Calculated properties

1. rhombohedral Co3 Ni3 Pd1 (R3m, no. 160): SevenNet-0 (machine-learned potential) atomic volume 12 Å³ per atom
2. rhombohedral ordered Cd$_{0.4}$Zn$_{0.6}$S$_{0.6}$Se$_{0.4}$ (R3m, no. 160), +1.6% uniaxial strain along [0001]: SevenNet-l3i5 (machine-learned potential) atomic volume 24 Å³ per atom